First-principles data

[PET-OMat-S (machine-learned potential)] Zr2NbMn2 (Immm, #71): average volume per atom = 17.6 Å³ per atom